1. Al5GeP4 (space group R3m), (11-20) surface: DFT-r2SCAN surface energy 0.95 J/m2
2. Ba2W3S8 (space group P321, no. 150): DFT-HSE06 calculated least direct gap 1.24 eV
3. LiLa2CoO6 (space group I4/m, no. 87): DFT-r2SCAN formation energy -2.59 eV/atom
4. CaWO4 (space group Pbcn, no. 60): r2SCAN, for its lowest face surface energy 0.45 J/m², ionisation energy of the face 7.72 eV
5. Na7O2(PO4) (space group Pna21): DFT-HSE06 calculated band gap 3.70 eV
6. Dy2O3(111) slab (space group Ia-3, no. 206): DFT-r2SCAN surface energy 1.10 J/m2
7. Ba2SnB6O6S6 (space group R-3, no. 148): DD-RSH-CAM calculated band gap by DD-RSH-CAM 4.28 eV
8. Y4Ta12O35S (space group Cm): r2SCANh calculated band gap 3.53 eV